{"formula": "defect-free Si-O bonding site near the interface of an a-SiO2 film on a-InGaZnO4 (model 2)", "case": "2.1 Å into the amorphous SiO2 from interface 1, total charge 0, reaction: Si-O + HF → Si-F + H-O", "xc": "DFT-r2SCAN", "remark": "one path at one site in one model; may include a change elsewhere in the stack; not checked against measurements", "E_IS relative to neutral site + HF(g) [eV]": -0.12, "E_TS relative to neutral site + HF(g) [eV]": 1.81, "energy change from the isolated neutral site and gaseous HF to the final state [eV]": 1.02}
{"formula": "a regular Zn-O bond near the interface of amorphous Al2O3 on amorphous InGaZn4O7", "case": "0.2 Å into the amorphous Al2O3 from interface 1, total charge 0, reaction: among the atoms of Zn-O + HF, a step that breaks Zn-O, O-H, O-Al, Al-O, Al-O, Al-O, Al-O and F-H and forms Ga-O, O-Al, O-Al, O-Al, Al-O, Al-F, Al-O, Al-O, Al-O, Al-F, Al-O and O-H", "xc": "HISS", "remark": "one path at one site in one model; an end point may not be fully relaxed; may include a change elsewhere in the stack; the path dips below its start; not checked against measurements", "E_IS relative to neutral site + HF(g) [eV]": 0.44}
{"formula": "a regular Hf-O bond near the interface of amorphous HfO2 on amorphous SiO2", "case": "2.1 Å into the amorphous HfO2 from interface 1, total charge 0, reaction: Hf-O + HF → Hf-F + H-O", "xc": "r2SCAN+rVV10", "remark": "one path at one site in one model; not checked against measurements", "E_IS relative to neutral site + HF(g) [eV]": -0.32, "E_TS relative to neutral site + HF(g) [eV]": 0.80, "energy change from the isolated neutral site and gaseous HF to the final state [eV]": 0.74}
{"formula": "intact Ga–O bond near the amorphous Al2O3/amorphous In3GaZn2O8 interface", "case": "0.4 Å into the amorphous Al2O3 from interface 1, total charge 0, reaction: Ga-O + HF → Ga-F + H-O", "xc": "DFT-HSE06", "remark": "one path at one site in one model; an end point may not be fully relaxed; not checked against measurements", "E_IS relative to neutral site + HF(g) [eV]": 0.26, "E_TS relative to neutral site + HF(g) [eV]": 0.46, "energy change from the isolated neutral site and gaseous HF to the final state [eV]": 0.40}
{"formula": "intact Hf–O bond near the amorphous HfO2/amorphous In2O3 interface", "case": "2.0 Å into the amorphous HfO2 from interface 1, total charge 0, reaction: among the atoms of Hf-O + HF, a step that breaks In-O, In-O, In-O, In-O, In-O, Hf-O, Hf-O, Hf-F, Hf-O, Hf-O and Hf-F and forms In-O, In-O, In-O, In-O, Hf-O, Hf-O, Hf-F, Hf-F, Hf-O and Hf-O", "xc": "DFT-HSE06", "remark": "one path at one site in one model; may include a change elsewhere in the stack; not checked against measurements", "E_IS relative to neutral site + HF(g) [eV]": -0.87, "energy change from the isolated neutral site and gaseous HF to the final state [eV]": -0.24}
{"formula": "O vacancy near the interface of amorphous SiO2 on monolayer MoS2", "case": "2.5 Å into the amorphous SiO2 from interface 1, total charge 0, reaction: Si-Si + HF → Si-F + H-Si", "xc": "HSE06+D3(BJ)", "remark": "one path at one site in one model; not checked against measurements", "E_IS relative to neutral site + HF(g) [eV]": -0.42, "E_TS relative to neutral site + HF(g) [eV]": 0.65, "energy change from the isolated neutral site and gaseous HF to the final state [eV]": -3.08}